Computed values

r²SCAN on HSE06 geometries predicts that silver replacing zinc next to aluminum replacing zinc in wurtzite ZnO (P6₃mc, No. 186) (charge +1, spin 1/2, about C1 symmetry, nucleus: Zn with 4 O at 1.96 to 1.98 Å, 3.15 Å from the atom with the most spin) (remark: the isotropic part lacks core polarization) has an isotropic ⁶⁷Zn hyperfine coupling a of -7.94 MHz and an axial ⁶⁷Zn hyperfine coupling b (A∥ = a + 2b) of -1.79 MHz.